Computed values

Within LAK on r2SCAN geometries, an O atom (bonded to 2 Ga and 1 Zn; 3.92 Å from the defect) at interstitial H (charge -1; as H on metal; nearest metals Zn at 1.7 Å, Zn at 1.8 Å, Zn at 3.5 Å, Ga at 3.6 Å and In at 3.7 Å) in amorphous InGaZnO4 of low density (5.24 g/cm³) (remark: such values missed their lab check; a learned potential made the glass; usually not the lowest form at this charge; includes a lasting rearrangement of the glass) is found to have a nuclear quadrupole coupling constant C_Q of ¹⁷O of 3.74 MHz.